Simulation summary

r2SCAN+rVV10 gives NaLi₂DyI₆ in C2, #5 a ΔHf of -1.46 eV/atom.
DFT-r2SCAN predicts that Be₁₂C₃N₄ in R3, #146 has a ΔHf of -0.68 eV/atom.